Computed values

WC gives Cd<sub>3</sub>Nb<sub>2</sub>P<sub>4</sub> (space group P-43m) (remark: doubtful: it includes the strain energy of another functional's geometry) an energy of formation of -0.01 eV per atom.